crystal	symmetry	functional	result
monoclinic Na2CaNpO4	P2/m, no. 10	r2SCAN	electron density of states mass 2.4 m_e; effective density of conduction states at 300 K 9.6e+19 per cm³; distance to the next conduction band of its spin 0.51 eV; distance to the conduction bottom of the other spin 0.33 eV; hole mass 6.5 m_e; hole density of states mass 7.0 m_e
FeCo6Pt12	R-3	r2SCAN	states at the Fermi level per eV per atom of its element (Fe 3d) 0.48; states at the Fermi level per eV per atom of its element (Co 3d) 0.97; states at the Fermi level per eV per atom of its element (Pt 5d) 0.58